DFT results

Task: estimate the DFT (r2SCAN) result for Si on B's site in h-BN (space group P63/mmc) (at the measured lattice, charge +1) (remark: such values missed their lab check, which had only other elements).
Answer: initial-state ΔE<sub>B</sub>(B 1s) w.r.t. perfect crystal (avg. of 6 atoms at r = 2.7 Å from defect center, lower-valued of 2 site types at this r) 0.96 eV, initial-state ΔE<sub>B</sub>(B 1s) w.r.t. perfect crystal (one atom at r = 2.7 Å from defect center, higher-valued of 2 site types at this r) 1.72 eV and B 1s ΔBE (initial state, defective minus perfect crystal, 2-atom average at 2.8 Å from the defect center) 1.71 eV